With HSE06, we obtain for the (110) face of cesium hexachlorogermanate in #225 (2 Cl termination above Cs2GeCl2, from the bulk band edges) a CBM depth below vacuum of 4.53 eV.